Computed values

With optB88-vdW, we obtain for Sr3ZrOsO7 [I4mm] (remark: doubtful: it includes the strain energy of another functional's geometry) a formation energy of -2.96 eV/atom.

Calculations on the Zr-Al compound Zr₂Al [I4/mcm, #140] with PET-OMat-S (machine-learned potential) yield a formation energy of -0.32 eV/atom.

Calculations on WSTe [Pm, #6] with PET-OMAD-S (machine-learned potential) (remark: doubtful: it includes the strain energy of another functional's geometry) yield a formation energy of -0.43 eV/atom.

With DFT-PBE, we obtain for the Fe-Ni-Ag compound Fe₂Ni₃Ag₃ [P4mm, #99] a formation energy of 0.22 eV/atom.